Simulation summary

ωB97M-V/SMD//B3LYP-D4 gives HF-induced Si–O scission of Si(NH2)3-OSiH3 (SiON cluster model) in water (3 additional explicit water molecules, 1 M etchant, associative mechanism) (remark: this method missed its lab check; the change with temperature is unreliable; probably overstates the barrier, as another protonated group would leave first) a Gibbs energy barrier at 80 °C (largest rise from the reactants or any minimum reached first, even off the path) of 75.1 kJ/mol and a log10 of the Eyring rate per bond in s⁻¹ (80 °C, 1 mol/L of etchant) of 1.8.

ωB97M-V/SMD//B3LYP-D4 predicts that the aqueous cleavage of the Al-O bond of Al(OH)2(H2O)-OSi(OH)3 (a cluster model of a silicate of Al) by acetic acid (explicit solvation by 3 further H2O, 1 mol dm⁻³ etchant, mechanism in which the metal first coordinates the new ligand) (remark: this method missed its lab check; the change with temperature is unreliable; the metal has fewer neighbors than in many solids, so may react far more easily than its film; the metal may hold too few waters; ωB97M-V's barriers on metals are below measured ones; forms with a further bridge, which can be much lower, were left out) has a Gibbs energy barrier at 80 °C (largest rise from the reactants or any minimum reached first, even off the path) of 44.3 kJ/mol and a log10 of the Eyring rate per bond in s⁻¹ (80 °C, 1 mol/L of etchant) of 6.3.

ωB97M-V/SMD//B3LYP-D4 gives the oxidative attack of aqueous H2O2, accompanied by the F⁻ ion, on the Ge–Si bond of the SiGe model cluster GeH2(SiH3)-SiH3 (microsolvated by 3 additional waters, 1 M etchant with its components preassociated, oxidation via a stepwise route) (remark: this method missed its lab check; the change with temperature is unreliable; ωB97M-V's barriers for Ge and SiGe are far above those from measured etch rates) a Gibbs energy barrier at 80 °C (largest rise from the reactants or any minimum reached first) of 102.5 kJ/mol and a log10 of the Eyring rate per bond in s⁻¹ (80 °C, 1 mol/L of preassociated etchant) of -2.3.

ωB97M-V/SMD//B3LYP-D4 predicts that Si–Si bond cleavage by aqueous HF2⁻ at the (100)-like SiHF-Si edge site of the H-terminated Si10 cage cluster (3 additional explicit water molecules, 1 M etchant, associative mechanism) (remark: this method missed its lab check; the change with temperature is unreliable; B3LYP-D4 and ωB97M-V disagree, so the saddle may be misplaced) has a Gibbs energy barrier at 80 °C (largest rise from the reactants or any minimum reached first) of 71.3 kJ/mol and a log10 of the Eyring rate per bond in s⁻¹ (80 °C, 1 mol/L of etchant) of 2.3.

ωB97M-V/SMD//B3LYP-D4 gives the oxidation of the germanium model compound Ge(GeH3)2F–GeH3 at its Ge–Ge bond by the HO2⁻ anion in water (3 extra explicit H2O, [etchant] = 1 M, multistep oxidation pathway) (remark: this method missed its lab check; the change with temperature is unreliable; ωB97M-V's barriers for Ge and SiGe are far above those from measured etch rates) a Gibbs energy barrier at 80 °C (largest rise from the reactants or any minimum reached first) of 86.4 kJ/mol and a log10 of the Eyring rate per bond in s⁻¹ (80 °C, 1 mol/L of etchant) of 0.1.

ωB97M-V/SMD//B3LYP-D4 gives the aqueous Si–Sn oxidation reaction between H2O2 and the SiF3–SnH3 molecular cluster model of SiGeSn (3 extra explicit H2O, [etchant] = 1 M, multistep oxidation pathway) (remark: this method missed its lab check; the change with temperature is unreliable) a Gibbs energy barrier at 80 °C (largest rise from the reactants or any minimum reached first) of 83.3 kJ/mol and a log10 of the Eyring rate per bond in s⁻¹ (80 °C, 1 mol/L of etchant) of 0.5.

ωB97M-V/SMD//B3LYP-D4 predicts that H3PO4-mediated Ga–P bond scission in the GaP model cluster GaCl2(H2O)-PH2 in water (explicit solvation by 3 further H2O, 1 mol dm⁻³ etchant, mechanism in which the metal first coordinates the new ligand) (remark: this method missed its lab check; the change with temperature is unreliable; the metal has fewer neighbors than in many solids, so may react far more easily than its film; the metal may hold too few waters; ωB97M-V's barriers on metals are below measured ones) has a Gibbs energy barrier at 80 °C (largest rise from the reactants or any minimum reached first) of 50.5 kJ/mol, a log10 of the Eyring rate per bond in s⁻¹ (80 °C, 1 mol/L of etchant) of 5.4, a Gibbs energy barrier at 160 °C (largest rise from the reactants or any minimum reached first) of 67.5 kJ/mol and a log10 of the Eyring rate per bond in s⁻¹ (160 °C, 1 mol/L of etchant) of 4.8.

ωB97M-V/SMD//B3LYP-D4 predicts that the aqueous cleavage of the P-O bond of [PH(O)2-OCH2CH3]⁻ by OH⁻ (3 further explicit waters, etchant at 1 mol/L, associative path) (remark: this method missed its lab check; the change with temperature is unreliable; continuum solvation is poor at so high a charge) has a Gibbs energy barrier at 80 °C (largest rise from the reactants or any minimum reached first) of 127.7 kJ/mol and a log10 of the Eyring rate per bond in s⁻¹ (80 °C, 1 mol/L of etchant) of -6.0.

ωB97M-V/SMD//B3LYP-D4 gives the splitting of the silicon model compound Si(OH)3-SiH3 at the Si-Si bond by the F⁻ anion in water (3 additional explicit water molecules, 1 M etchant, associative mechanism) (remark: this method missed its lab check; the change with temperature is unreliable) a Gibbs energy barrier at 80 °C (largest rise from the reactants or any minimum reached first) of 58.2 kJ/mol and a log10 of the Eyring rate per bond in s⁻¹ (80 °C, 1 mol/L of etchant) of 4.3.

ωB97M-V/SMD//B3LYP-D4 gives the aqueous cleavage of the Si-O bond of Si(CH3)(OH)2-OSi(OH)3 (a cluster model of a low-k organosilicate) by OH⁻ (3 further explicit waters, etchant at 1 mol/L, associative path) (remark: this method missed its lab check; the change with temperature is unreliable) a Gibbs energy barrier at 80 °C (largest rise from the reactants or any minimum reached first) of 59.8 kJ/mol and a log10 of the Eyring rate per bond in s⁻¹ (80 °C, 1 mol/L of etchant) of 4.0.

ωB97M-V/SMD//B3LYP-D4 predicts that the cleavage by aqueous HF of the Ti–N bond in a Ti(OH)3-NHTi(OH)3 cluster modeling the oxidized surface of titanium nitride (explicit solvation by 3 further H2O, 1 mol dm⁻³ etchant, mechanism in which the metal first coordinates the new ligand) (remark: this method missed its lab check; the change with temperature is unreliable; the metal has fewer neighbors than in many solids, so may react far more easily than its film; the metal may hold too few waters; ωB97M-V's barriers on metals are below measured ones; forms with a further bridge, which can be much lower, were left out) has a Gibbs energy barrier at 80 °C (largest rise from the reactants or any minimum reached first) of 21.2 kJ/mol and a log10 of the Eyring rate per bond in s⁻¹ (80 °C, 1 mol/L of etchant) of 9.7.

ωB97M-V/SMD//B3LYP-D4 gives aqueous-phase rupture of the Zr–N linkage in ZrF3-NHZr(OH)3, a molecular model of surface-oxidised zirconium nitride, by HF together with H3O⁺ (pathway with the new ligand coordinating to the metal first, 3 additional explicit waters, preformed etchant complex at 1 mol/L) (remark: this method missed its lab check; the change with temperature is unreliable; the metal has fewer neighbors than in many solids, so may react far more easily than its film; the metal may hold too few waters; ωB97M-V's barriers on metals are below measured ones; forms with a further bridge, which can be much lower, were left out) a Gibbs energy barrier at 80 °C (largest rise from the reactants or any minimum reached first) of 62.9 kJ/mol and a log10 of the Eyring rate per bond in s⁻¹ (80 °C, 1 mol/L of preassociated etchant) of 3.6.

ωB97M-V/SMD//B3LYP-D4 gives the oxidation of the Si–Si bond in the silicon cluster model Si(OH)3-SiH3 by HO2⁻ in aqueous solution (4 extra explicit H2O, [etchant] = 1 M, multistep oxidation pathway) (remark: this method missed its lab check; the change with temperature is unreliable) a Gibbs energy barrier at 80 °C (largest rise from the reactants or any minimum reached first) of 42.4 kJ/mol and a log10 of the Eyring rate per bond in s⁻¹ (80 °C, 1 mol/L of etchant) of 6.6.

ωB97M-V/SMD//B3LYP-D4 gives silicon nitride Si-N hydrolysis (aqueous, H2PO4⁻-assisted, cluster model Si(NH2)2F-NHSiH3) (3 additional explicit water molecules, 1 M etchant, associative mechanism) (remark: this method missed its lab check; the change with temperature is unreliable; ωB97M-V's Si-N barriers are far below those from measured etch rates) a Gibbs energy barrier at 80 °C (largest rise from the reactants or any minimum reached first) of 49.0 kJ/mol, a log10 of the Eyring rate per bond in s⁻¹ (80 °C, 1 mol/L of etchant) of 5.6, a Gibbs energy barrier at 160 °C (largest rise from the reactants or any minimum reached first) of 65.3 kJ/mol and a log10 of the Eyring rate per bond in s⁻¹ (160 °C, 1 mol/L of etchant) of 5.1.

ωB97M-V/SMD//B3LYP-D4 predicts that aqueous silicon–hydrogen bond oxidation in the Si(SiH3)2(OH)–H cluster model of Si with peracetic acid as the oxidizing agent (3 extra explicit H2O, [etchant] = 1 M, multistep oxidation pathway) (remark: this method missed its lab check; the change with temperature is unreliable) has a Gibbs energy barrier at 80 °C (largest rise from the reactants or any minimum reached first) of 108.0 kJ/mol and a log10 of the Eyring rate per bond in s⁻¹ (80 °C, 1 mol/L of etchant) of -3.1.

ωB97M-V/SMD//B3LYP-D4 predicts that H3PO4-induced Si–N scission of Si(OSiH3)2(OH)-NHSiH3 (SiON cluster model) in water (3 additional explicit water molecules, 1 M etchant, associative mechanism) (remark: this method missed its lab check; the change with temperature is unreliable; ωB97M-V's Si-N barriers are far below those from measured etch rates) has a Gibbs energy barrier at 80 °C (largest rise from the reactants or any minimum reached first) of 51.3 kJ/mol, a log10 of the Eyring rate per bond in s⁻¹ (80 °C, 1 mol/L of etchant) of 5.3, a Gibbs energy barrier at 160 °C (largest rise from the reactants or any minimum reached first) of 68.0 kJ/mol and a log10 of the Eyring rate per bond in s⁻¹ (160 °C, 1 mol/L of etchant) of 4.8.

ωB97M-V/SMD//B3LYP-D4 gives the aqueous cleavage of the Si-O bond of Si(OH)2-O in the ring Si(OH)2O(Si(OH)2O)2 (a cluster model of strained SiO2) by water (helped by H3PO4) (3 additional explicit water molecules, 1 M etchant, associative mechanism) (remark: this method missed its lab check; the change with temperature is unreliable) a Gibbs energy barrier at 80 °C (largest rise from the reactants or any minimum reached first) of 86.5 kJ/mol, a log10 of the Eyring rate per bond in s⁻¹ (80 °C, 1 mol/L of etchant) of 0.1, a Gibbs energy barrier at 160 °C (largest rise from the reactants or any minimum reached first) of 107.4 kJ/mol and a log10 of the Eyring rate per bond in s⁻¹ (160 °C, 1 mol/L of etchant) of 0.0.

ωB97M-V/SMD//B3LYP-D4 predicts that H3O⁺-assisted cleavage of the Si–O bond by HF in water for the Si(OH)3-OSi(OH)F2 cluster model of SiO2 (associative route in 1 M pre-associated etchant with 3 extra explicit solvent waters) (remark: this method missed its lab check; the change with temperature is unreliable) has a Gibbs energy barrier at 80 °C (largest rise from the reactants or any minimum reached first) of 71.4 kJ/mol and a log10 of the Eyring rate per bond in s⁻¹ (80 °C, 1 mol/L of preassociated etchant) of 2.3.

ωB97M-V/SMD//B3LYP-D4 gives the aqueous SiH2(OH)-SnH3 + F⁻ reaction (Si–Sn cleavage, SiGeSn cluster model) (adduct-free direct pathway, 1 M etchant, 3 added explicit waters) (remark: this method missed its lab check; the change with temperature is unreliable; a lower path may exist) a Gibbs energy barrier at 80 °C (largest rise from the reactants or any minimum reached first) of 59.7 kJ/mol and a log10 of the Eyring rate per bond in s⁻¹ (80 °C, 1 mol/L of etchant) of 4.0.

ωB97M-V/SMD//B3LYP-D4 predicts that the aqueous cleavage of the Si-Si bond of Si(SiH3)2(OH)-SiH3 (a cluster model of silicon) by HF2⁻ with NH4⁺ (3 further explicit waters, etchant at 1 mol/L, its parts already together, associative path) (remark: this method missed its lab check; the change with temperature is unreliable) has a Gibbs energy barrier at 80 °C (largest rise from the reactants or any minimum reached first) of 97.0 kJ/mol and a log10 of the Eyring rate per bond in s⁻¹ (80 °C, 1 mol/L of preassociated etchant) of -1.5.

ωB97M-V/SMD//B3LYP-D4 gives the aqueous Si(OH)3-OSi(OH)3 + F⁻ reaction (Si–O cleavage, SiO2 cluster model) (1 further explicit water, etchant at 1 mol/L, associative path) (remark: this method missed its lab check; the change with temperature is unreliable; with so few waters the separated reactants lie too high, so the etchant seems too reactive) a Gibbs energy barrier at 80 °C (largest rise from the reactants or any minimum reached first) of 47.0 kJ/mol and a log10 of the Eyring rate per bond in s⁻¹ (80 °C, 1 mol/L of etchant) of 5.9.

ωB97M-V/SMD//B3LYP-D4 gives Si–H bond oxidation in SiHF2-H by aqueous H2O2 (3 extra explicit H2O, [etchant] = 1 M, multistep oxidation pathway) (remark: this method missed its lab check; the change with temperature is unreliable) a Gibbs energy barrier at 80 °C (largest rise from the reactants or any minimum reached first) of 94.2 kJ/mol and a log10 of the Eyring rate per bond in s⁻¹ (80 °C, 1 mol/L of etchant) of -1.1.

ωB97M-V/SMD//B3LYP-D4 gives the aqueous cleavage of the Si-O bond of Si(CH3)(OH)2-OSiH3 (a cluster model of a low-k organosilicate) by HF with acetic acid (3 further explicit waters, etchant at 1 mol/L, its parts already together, associative path) (remark: this method missed its lab check; the change with temperature is unreliable) a Gibbs energy barrier at 80 °C (largest rise from the reactants or any minimum reached first) of 70.5 kJ/mol and a log10 of the Eyring rate per bond in s⁻¹ (80 °C, 1 mol/L of preassociated etchant) of 2.4.

ωB97M-V/SMD//B3LYP-D4 gives H2O2-mediated Si–O bond scission in the SiO2 model cluster Si(OH)2F-OSi(OH)3 in water without cleavage of the etchant's O–O bond (3 additional explicit water molecules, 1 M etchant, associative mechanism) (remark: this method missed its lab check; the change with temperature is unreliable) a Gibbs energy barrier at 80 °C (largest rise from the reactants or any minimum reached first) of 87.7 kJ/mol and a log10 of the Eyring rate per bond in s⁻¹ (80 °C, 1 mol/L of etchant) of -0.1.

ωB97M-V/SMD//B3LYP-D4 predicts that the aqueous cleavage of the Si-N bond of Si(NH2)2-NH in the ring Si(NH2)2NH(SiH2NH)2 (a cluster model of silicon nitride) by HF2⁻ (3 further explicit waters, etchant at 1 mol/L, associative path) (remark: this method missed its lab check; the change with temperature is unreliable; ωB97M-V's Si-N barriers are far below those from measured etch rates) has a Gibbs energy barrier at 80 °C (largest rise from the reactants or any minimum reached first) of 58.5 kJ/mol and a log10 of the Eyring rate per bond in s⁻¹ (80 °C, 1 mol/L of etchant) of 4.2.

ωB97M-V/SMD//B3LYP-D4 predicts that the hydrolytic cleavage of the Si-Si bond of SiH2(OH)-Si(OH)3 in liquid water (cluster model for Si) (3 additional explicit water molecules, pure water, associative mechanism) (remark: this method missed its lab check; the change with temperature is unreliable) has a Gibbs energy barrier at 80 °C (largest rise from the reactants or any minimum reached first) of 119.4 kJ/mol, a log10 of the Eyring rate per bond in s⁻¹ (80 °C, in pure water) of -4.8, a Gibbs energy barrier at 160 °C (largest rise from the reactants or any minimum reached first) of 134.7 kJ/mol and a log10 of the Eyring rate per bond in s⁻¹ (160 °C, in pure water) of -3.3.

ωB97M-V/SMD//B3LYP-D4 predicts that Si-Si bond cleavage in Si(SiH3)2(OH)-SiH3 (a cluster model of silicon) by HF2⁻ in aqueous solution (4 additional explicit water molecules, 1 M etchant, associative mechanism) (remark: this method missed its lab check; the change with temperature is unreliable) has a Gibbs energy barrier at 80 °C (largest rise from the reactants or any minimum reached first) of 83.5 kJ/mol and a log10 of the Eyring rate per bond in s⁻¹ (80 °C, 1 mol/L of etchant) of 0.5.

ωB97M-V/SMD//B3LYP-D4 predicts that Si–O bond cleavage in SiF3-OSi(OSiH3)3 (a cluster model of SiO2) by OH⁻ in aqueous solution (3 additional explicit water molecules, 1 M etchant, associative mechanism) (remark: this method missed its lab check; the change with temperature is unreliable) has a Gibbs energy barrier at 80 °C (largest rise from the reactants or any minimum reached first) of 71.4 kJ/mol and a log10 of the Eyring rate per bond in s⁻¹ (80 °C, 1 mol/L of etchant) of 2.3.

ωB97M-V/SMD//B3LYP-D4 gives Si–H oxidation in SiH2(GeH3)–H (SiGe cluster model) by H2O2(aq) (3 extra explicit H2O, [etchant] = 1 M, multistep oxidation pathway) (remark: this method missed its lab check; the change with temperature is unreliable) a Gibbs energy barrier at 80 °C (largest rise from the reactants or any minimum reached first) of 148.8 kJ/mol and a log10 of the Eyring rate per bond in s⁻¹ (80 °C, 1 mol/L of etchant) of -9.1.

ωB97M-V/SMD//B3LYP-D4 predicts that the aqueous cleavage of the Si-Si bond of Si(SiH3)2(OH)-SiH3 (a cluster model of silicon) by H2F3⁻ (3 further explicit waters, etchant at 1 mol/L, associative path) (remark: this method missed its lab check; the change with temperature is unreliable) has a Gibbs energy barrier at 80 °C (largest rise from the reactants or any minimum reached first) of 87.5 kJ/mol and a log10 of the Eyring rate per bond in s⁻¹ (80 °C, 1 mol/L of etchant) of -0.1.

ωB97M-V/SMD//B3LYP-D4 predicts that the aqueous cleavage of the Si-O bond of Si(OH)2-O in the ring Si(OH)2O(SiH2O)2 (a cluster model of strained SiO2) by H3PO4 (3 further explicit waters, etchant at 1 mol/L, associative path) (remark: this method missed its lab check; the change with temperature is unreliable) has a Gibbs energy barrier at 80 °C (largest rise from the reactants or any minimum reached first) of 92.3 kJ/mol, a log10 of the Eyring rate per bond in s⁻¹ (80 °C, 1 mol/L of etchant) of -0.8, a Gibbs energy barrier at 160 °C (largest rise from the reactants or any minimum reached first) of 110.6 kJ/mol and a log10 of the Eyring rate per bond in s⁻¹ (160 °C, 1 mol/L of etchant) of -0.4.

ωB97M-V/SMD//B3LYP-D4 predicts that the hydrolysis of the Ge–H bond in the germanium cluster model GeH(GeH3)(OH)–H in aqueous solution (microsolvated by 3 additional waters, in pure water, direct adduct-free channel) (remark: this method missed its lab check; the change with temperature is unreliable; ωB97M-V's barriers for Ge and SiGe are far above those from measured etch rates) has a Gibbs energy barrier at 80 °C (largest rise from the reactants or any minimum reached first) of 172.3 kJ/mol, a log10 of the Eyring rate per bond in s⁻¹ (80 °C, in pure water) of -12.6, a Gibbs energy barrier at 160 °C (largest rise from the reactants or any minimum reached first) of 185.8 kJ/mol and a log10 of the Eyring rate per bond in s⁻¹ (160 °C, in pure water) of -9.4.